DFT results

Q: What does DFT (PBE) give for WGeSi (#107) (under biaxial strain of +0.75% in the (001) plane)?
A: The ε_zz (z normal to the (001) plane) is -0.311 %.

Task: estimate the DFT (PBEsol) result for Sc2YN3 (#164).
Answer: cell parameter a 3.256 Å, length of lattice vector c 7.974 Å, calculated density 5.008 g/cm³ and avg. NN distance r_NN 2.287 Å

Q: What does BLYP give for Pt3Cu (P-6m2) (on the lattice of Co3Cu)?
A: The calculated bandgap energy is 0.0 eV.

Q: What does DFT (PBE) give for Co5Cu3 (#25)?
A: The calculated density is 8.918 g/cm³, the avg. NN distance r_NN is 2.465 Å, the cell parameter a is 2.486 Å, the length of lattice vector b is 4.132 Å, the length of lattice vector c is 8.796 Å and the Cu-site bond length averaged over the 8 nearest neighbours is 2.520 Å.

Task: estimate the PET-OMAD-S+D3(BJ) (machine-learned potential) result for AlIn3As4 (#25).
Answer: bulk modulus B 62 GPa

Q: What does DFT (PBE) give for PtNiGeSi (Pmc21)?
A: The cell parameter a is 3.548 Å, the length of lattice vector b is 6.000 Å, the length of lattice vector c is 5.482 Å, the calculated density is 10.09 g/cm³ and the avg. NN distance r_NN is 2.364 Å.

Q: What does DFT (PBE) give for Zr3GeO8 (#71)?
A: The m_e* is 0.66 mₑ.

Q: What does HSE06@PBE give for NaP2BiSe6 (P21) (+0.5% biaxial strain in the (001) plane)?
A: The calculated bandgap energy is 2.5 eV.